Simulation summary

bare Cu(111), reaction Ru(EtCp)2 → C14H17Ru* + H* (by C-H scission; Ru(EtCp)2 = bis(ethylcyclopentadienyl)ruthenium) at a full inhibitor layer of p-toluidine (bound by toluidine → C7H8N* + ½ H2; 4.0 per nm²), less one molecule per cell,, 1.48 nm² cell
functional: r2SCAN+rVV10
remark: an unconfirmed saddle; the inhibitors move aside, over an unknown barrier
partial charge of the reacting C atom at the transition state from Bader analysis: -0.27 e
partial charge of the reacting H atom at the transition state from Bader analysis: -0.01 e

amorphous HfO$_2$ film surface with an areal OH density of 6.7/nm², HfCl4 adsorbed on a full inhibitor layer of FC6H4NH2 (bound by FC6H4NH2 + OH* → C6H5NF* + H2O; 3.3 per nm²), less one molecule per cell,, 1.19 nm² of surface per supercell
functional: transition-state theory on ωB97M-V//r2SCAN+rVV10
remark: not checked against measurements; one patch of a glass that a learned potential made; with estimated vibrations
Arrhenius parameter E$_a$ of molecular desorption at 250 °C: 2.98 eV
log10 k$_{des}$ (k$_{des}$ in s⁻¹) for desorption of the intact molecule at 150 °C: -17.4
log10 k$_{des}$ (k$_{des}$ in s⁻¹) for desorption of the intact molecule at 250 °C: -10.6
log10 k$_{des}$ (k$_{des}$ in s⁻¹) for desorption of the intact molecule at 350 °C: -6.0

W(110), with half a layer of O in threefold hollows (2×1), HfCl4 adsorbed on a full inhibitor layer of butanethiol (bound by BuSH → C4H9S* + ½ H2; 5.3 per nm²), less one molecule per cell,, 1.70 nm² cell, gas at 10 Pa
functional: transition-state theory on optB88-vdW//r2SCAN+rVV10
remark: not checked against measurements; the adsorbed precursor has a lower state, perhaps behind a barrier; the reference layer relaxed to a lower form; with estimated vibrations
log10 of the equilibrium fractional coverage by the intact molecule at 250 °C, ignoring reactions: -7.1

TiN(111), with a full layer of O in the places of the next N, and H on one O in three, inhibitor layer of 3-hexyne (bound by hexyne + H* → C6H11*), 1.62 nm² cell
functional: RPBE//r2SCAN+rVV10
remark: r2SCAN+rVV10 missed its lab check on layers' densities and losses
saturation packing density, limited by available sites or by a loss of over 0.5 eV in energy gain relative to the first molecule: 2.5 molecules per nm²

amorphous SiO2 with 4.1 OH per nm², reaction O-H* + Ru(EtCp)2 → O-Ru(EtCp)* + EtCpH (Ru(EtCp)2 = bis(ethylcyclopentadienyl)ruthenium) at a full inhibitor layer of phenylphosphonic acid (bound by PhPO3H2 + OH* → PC6H6O3* + H2O; 3.4 per nm²), 1.45 nm² cell
functional: HSE06-D3(BJ)//r2SCAN+rVV10
remark: not checked against measurements; a structure isn't fully relaxed; from a constrained structure, not a true saddle; one patch of a glass that a learned potential made; the slab has a lower form
apparent activation energy relative to the separated reactants: 9.74 eV
barrier height measured from the adsorbed state: 10.50 eV

clean Ru(0001), reaction [C4H10O3P]H* + HfCl4 → [C4H10O3P]HfCl3* + HCl at a full inhibitor layer of butylphosphonic acid (bound by BuPO3H2 → PC4H10O3* + ½ H2; 5.7 per nm²), less one molecule per cell,, lateral cell area 1.57 nm², under 10 Pa of gas
functional: transition-state theory on optB88-vdW//r2SCAN+rVV10
remark: not checked against measurements; the reference layer relaxed to a lower form; with estimated vibrations
E$_a$ for desorption of the gaseous product (Arrhenius, 250 °C): 0.35 eV
log10 of the first-order rate constant for desorption of the gaseous product in s⁻¹ at 250 °C: 12.2

amorphous Al$_2$O$_3$ film surface with an areal OH density of 7.2/nm², reaction O-[C3H9Si]* + InCp → O-In* + [C3H9Si]C5H5 (InCp = (cyclopentadienyl)indium) at a full inhibitor layer of (dimethylamino)trimethylsilane (bound by SiMe3(NMe2) + H* → SiC3H9* + C2H7N; 2.7 per nm²), lateral cell area 1.11 nm², under 10 Pa of gas
functional: transition-state theory on optB88-vdW//r2SCAN+rVV10
remark: not checked against measurements; an unconfirmed saddle; one patch of a glass that a learned potential made; the slab has a lower form; with estimated vibrations
log10 of the forward rate constant from the adsorbed state (s⁻¹) at 250 °C: -10.4